Computed values

With r2SCAN, we obtain for tetragonal BaCuSeF (P4/nmm, tetragonal) a density of 6.07 g/cm^3.
With r²SCAN+U, we obtain for FeAsO4 (P6422) a density of 3.01 g/cm^3. Measurements on FeAsO4 (monoclinic, P21/c) find a density of 4.32 g/cm³ (single crystal, specific gravity).
With r2SCAN, we obtain for AgGaS2 (Pmn21) a density of 4.60 g/cm^3. Experimentally, AgGaS2 (chalcopyrite, I-42d) has a density of 4.7 g/cm³ (298 K).
With r2SCAN, we obtain for ScZrTi2Bi2 (I4mm) a density of 8.13 g/cm^3.
With r2SCAN, we obtain for LaNi2GaSb (P4/nmm) a density of 7.95 g/cm^3.
With r²SCAN+U, we obtain for rhombohedral Ba2UVO6 (R-3m, rhombohedral) a density of 7.47 g/cm^3.
Calculations on orthorhombic FeCo5Pt6 (Immm, orthorhombic) with r2SCAN yield a density of 15.6 g/cm^3.
Calculations on monoclinic BaSr5 (C2/m, monoclinic) with r2SCAN yield a density of 2.75 g/cm^3.
With r²SCAN+U, we obtain for tetragonal FeTiWO6 (P42nm, tetragonal) a density of 6.46 g/cm^3.
Calculations on orthorhombic C2H3ClCuN (Pnma, orthorhombic) with r²SCAN+rVV10 yield a density of 2.41 g/cm^3.
With r2SCAN, we obtain for cubic Rh2CoAl (Fm-3m, cubic) a density of 9.32 g/cm^3.
With r²SCAN+U, we obtain for HfTiMoO6 (P42nm) a density of 6.70 g/cm^3.
With r2SCAN, we obtain for monoclinic Ag2HfF7 (C2/c, monoclinic) a density of 7.35 g/cm^3.
With r²SCAN+rVV10, we obtain for monoclinic C4H6N10 (P21/c, monoclinic) a density of 1.83 g/cm^3.
With r2SCAN, we obtain for tetragonal Ba4Sr5 (I4/mmm, tetragonal) a density of 2.95 g/cm^3.
Calculations on tetragonal Zr2Bi (I4/mmm, tetragonal) with r2SCAN (remark: elastically unstable) yield a density of 9.09 g/cm^3.
With r²SCAN+U, we obtain for GdNi2O4 (Fd-3m) (remark: elastically unstable) a density of 6.77 g/cm^3.
Calculations on monoclinic MgV3O8 (Cm, monoclinic) with r²SCAN+U yield a density of 3.69 g/cm^3. In experiments on MgV3O8 (orthorhombic), the density is 3.39 g/cm³ (observed density).
With r2SCAN, we obtain for monoclinic Na3CePu2S6 (C2/m, monoclinic) a density of 5.08 g/cm^3.
With r2SCAN, we obtain for hexagonal La7Y2 (P-62m, hexagonal) a density of 5.72 g/cm^3.
Calculations on orthorhombic AgPd2F11 (Ibam, orthorhombic) with r²SCAN+rVV10 (remark: elastically unstable) yield a density of 4.15 g/cm^3.
Calculations on monoclinic Ag2SbPS4 (Cm, monoclinic) with r2SCAN yield a density of 4.43 g/cm^3.
Calculations on hexagonal Ce3AlVS7 (P63, hexagonal) with r2SCAN yield a density of 4.47 g/cm^3.
With r2SCAN, we obtain for tetragonal FeNiPt2 (I4/mmm, tetragonal) a density of 15.5 g/cm^3. Experiment gives FeNiPt2 (ferronickelplatinum, P4/mmm) a density of 15.39 g/cm³.
Calculations on monoclinic tantalum pentoxide (Ta2O5) (C2/m, monoclinic) with r²SCAN+rVV10 yield a density of 7.63 g/cm^3. In the lab, Ta2O5 (rhombic) shows a density of 8.2 g/cm³.
With r²SCAN+rVV10, we obtain for triclinic C26H20N2O2S4 (P-1, triclinic) a density of 1.58 g/cm^3.
With r²SCAN+rVV10, we obtain for tetragonal Ag2GaSbSe4 (I-4, tetragonal) a density of 5.47 g/cm^3.
Calculations on MnNiPtGa (F-43m) with r2SCAN (remark: elastically unstable) yield a density of 11.6 g/cm^3.
Calculations on monoclinic Sr6CrRu2O12 (C2/m, monoclinic) with r²SCAN+U yield a density of 5.67 g/cm^3.
Calculations on rhombohedral NiTi3Sb2(PO4)6 (R3, rhombohedral) with r²SCAN+U yield a density of 3.54 g/cm^3.
Calculations on hexagonal CaNiO3 (P63/mmc, hexagonal) with r²SCAN+U (remark: elastically unstable) yield a density of 4.47 g/cm^3.
Calculations on cubic Mn2IrAl (F-43m, cubic) with r2SCAN (remark: elastically unstable) yield a density of 9.87 g/cm^3.